{"formula": "AuIn3", "case": "(100) film, about 10 Å thick, with Cu for the outermost In", "xc": "PBEsol", "remark": "doubtful: the cells may differ in a second way, such as a distortion that only some of them made, so their differences needn't come from the stated change", "distance from a replaced site to the nearest atom of the rest of the film [Å]": 2.573}